orthorhombic WNiRu [Cmcm, orthorhombic] | r²SCAN | density 14.12 g/cm³ | cohesive energy 6.23 eV/atom | states at Fermi level 0.447 per eV per atom
cuprite-type silver oxide | r²SCAN+rVV10 | density 7.28 g/cm³ | cohesive energy 3.19 eV/atom; vs experiment: density 7.1 g/cm³ (293 to 298 K), cohesive energy 849.32 kJ/mol, or 2.9342 eV per atom (enthalpy of atomisation at 298 K)
rhombohedral TaCN3 [R32, rhombohedral] | r²SCAN+rVV10 | density 8.08 g/cm³ | energy above competing phases 289 meV/atom | cohesive energy 6.51 eV/atom
hexagonal Ti4Mn2SiC5 [P63/mmc, hexagonal] | r²SCAN | density 5.22 g/cm³ | energy above competing phases 58 meV/atom | cohesive energy 6.34 eV/atom | states at Fermi level 0.21 per eV per atom
tetragonal Be8BC2N [P4/mmm, tetragonal] | r²SCAN | density 2.42 g/cm³ | energy above competing phases 111 meV/atom | cohesive energy 5.02 eV/atom
tetragonal tribarium diantimonide [I-42d, tetragonal] | r²SCAN+rVV10 | density 5.01 g/cm³ | energy above competing phases -16 meV/atom | cohesive energy 3.75 eV/atom
rhombohedral NaBaTi5OsO14 [R3m, rhombohedral] | r²SCAN+U | density 5.44 g/cm³ | energy above competing phases 84 meV/atom
orthorhombic Sr2YBiSe5 [Pnma, orthorhombic] | r²SCAN | density 5.40 g/cm³ | energy above competing phases 35 meV/atom | cohesive energy 4.28 eV/atom
orthorhombic Ba3Sc2P4 [Pnna, orthorhombic] | r²SCAN | density 3.75 g/cm³ | energy above competing phases 94 meV/atom | cohesive energy 4.44 eV/atom
monoclinic Ta3MoS8 [Cm, monoclinic] | r²SCAN+rVV10 | density 6.47 g/cm³ | energy above competing phases 7 meV/atom | cohesive energy 5.79 eV/atom | states at Fermi level 0.23 per eV per atom
rhombohedral In2SnSe [R3m, rhombohedral] | r²SCAN+rVV10 | density 5.35 g/cm³ | energy above competing phases 131 meV/atom | cohesive energy 3.07 eV/atom | states at Fermi level 0.25 per eV per atom
orthorhombic RuCu [Pmma, orthorhombic] | r²SCAN | density 10.72 g/cm³ | energy above competing phases 276 meV/atom | cohesive energy 4.82 eV/atom | states at Fermi level 0.77 per eV per atom